First-principles data

LiCsS (P2₁3)
functional: r²SCAN
ε_elec from r2SCAN: 3.73

HgMgSiS₄ (I4̄)
functional: r²SCAN
ε_elec from r2SCAN: 4.89

SnHf₂SrBa₂O₉ (P3̄m1)
functional: r²SCAN
ε_elec from r2SCAN: 4.15

ScLiSe₂ (R3̄m)
functional: r²SCAN
ε_elec from r2SCAN: 7.09

NbTiN₃ (R3̄)
functional: r²SCAN
ε_elec from r2SCAN: 14.80

Ca2BrCl3 (I212121)
functional: r²SCAN
ε_elec from r2SCAN: 3.05

Pb₃Mg₃HfO₁₄S₂ (P321)
functional: r²SCAN
ε_elec from r2SCAN: 3.34

Na5Au(CO3)3 (P-1)
functional: r²SCAN
ε_elec from r2SCAN: 2.73

tetragonal MoMgSr₂O₆
functional: r²SCAN
ε_elec from r2SCAN: 4.42

TlPF₆ (R3̄m)
functional: r²SCAN
ε_elec from r2SCAN: 2.22

TeS2 (C2)
functional: r²SCAN
ε_elec from r2SCAN: 9.29

Sr₂As₂O₂Se₃ (C2)
functional: r²SCAN
ε_elec from r2SCAN: 7.00